First-principles data

Formula & Case & Theory & Sphere-integrated magnetic moment on the Mg after 50.97 fs [μ_B] & Sphere-integrated magnetic moment on the Mg after 64.21 fs [μ_B] & Sphere-integrated magnetic moment on the Mg after 77.35 fs [μ_B] & Sphere-integrated magnetic moment on the Mg after 95.06 fs [μ_B] \\
\hline
initially bare MgO(100), then modified (O replaced by 2 Cl: 2.8 per nm²) & recoil ejection of Mg from the surface, kick along the outward normal to the Mg atom, which has 1 Mg-O and 3 Mg-Cl bonds to the surface and lies 0.40 Å below the highest atom, 1.41 nm² cell at 0 K, one trajectory after a recoil of 11.14 eV & r²SCAN molecular dynamics & 0.21 & 0.21 & 0.13 & 0.08 \\